Calculated properties

We ran PBE0 on Hf2ZrTiO8 [No. 21] (remark: doubtful: it includes the strain energy of another functional's geometry) and found that its formation energy referenced to the I-4m2 phases of HfTiO4 and HfZrO4 is 5.115 meV/atom.